Calculated properties

| Compound | Space group | Case | Theory | Calculated max. energy gap near EF [eV] | Calculated energy separation between the highest filled and lowest empty states [eV] |
|---|---|---|---|---|---|
| tetragonal K2Sc2As2O | I4/mmm | neutral missing arsenic atom (V_As), cell size N_atoms = 35 | r²SCAN | 0.517 | 0.000 |